Calculated properties

DFT (r2SCAN) predicts that K2EuWO4(PO4) (Ibca) has a shear elastic modulus of 22.3 GPa, a Young's modulus of 58.8 GPa, a lateral contraction ratio ν of 0.32, a volumetric mass density of 4.47 g/cm3, a bulk modulus of elasticity of 52.4 GPa and a universal anisotropy factor AU of 2.2.

DFT (r2SCAN) predicts that Ca3Y3ScS8 (R-3m) has a shear elastic modulus of 45.7 GPa, a Young's modulus of 112 GPa, a lateral contraction ratio ν of 0.23, a volumetric mass density of 3.32 g/cm3, a bulk modulus of elasticity of 69.0 GPa and a universal anisotropy factor AU of 0.55.

DFT (r2SCAN) gives YNi2Zn2 (I4/mmm) a shear elastic modulus of 31.5 GPa, a Young's modulus of 86.4 GPa, a lateral contraction ratio ν of 0.37, a volumetric mass density of 7.10 g/cm3, a bulk modulus of elasticity of 112 GPa and a universal anisotropy factor AU of 0.62.

r2SCAN+U predicts that Ca2FePdO6 (C2/m) has a shear elastic modulus of 47.9 GPa, a Young's modulus of 131 GPa, a lateral contraction ratio ν of 0.36, a volumetric mass density of 5.00 g/cm3, a bulk modulus of elasticity of 156 GPa and a universal anisotropy factor AU of 1.1.

DFT (r2SCAN) predicts that Zr3NiIrCuAl3 (P-6) has a shear elastic modulus of 72.9 GPa, a Young's modulus of 188 GPa, a lateral contraction ratio ν of 0.29, a volumetric mass density of 7.44 g/cm3, a bulk modulus of elasticity of 149 GPa and a universal anisotropy factor AU of 1.3.

r2SCAN+U predicts that BaYCrO4 (Pnma) has a shear elastic modulus of 79.1 GPa, a Young's modulus of 200 GPa, a lateral contraction ratio ν of 0.27, a volumetric mass density of 6.01 g/cm3, a bulk modulus of elasticity of 143 GPa and a universal anisotropy factor AU of 0.14.

r2SCAN+rVV10 gives Ca3P2 (C2/m) a shear elastic modulus of 23.7 GPa, a Young's modulus of 60.4 GPa, a lateral contraction ratio ν of 0.27, a volumetric mass density of 2.25 g/cm3, a bulk modulus of elasticity of 42.1 GPa and a universal anisotropy factor AU of 1.1. In experiments on Ca3P2 (phase not stated), the density is 2.51 g/cm³.

DFT (r2SCAN) gives MgAlTiS4 (Imma) a shear elastic modulus of 25.3 GPa, a Young's modulus of 68.9 GPa, a lateral contraction ratio ν of 0.36, a volumetric mass density of 2.77 g/cm3, a bulk modulus of elasticity of 83.6 GPa and a universal anisotropy factor AU of 4.8.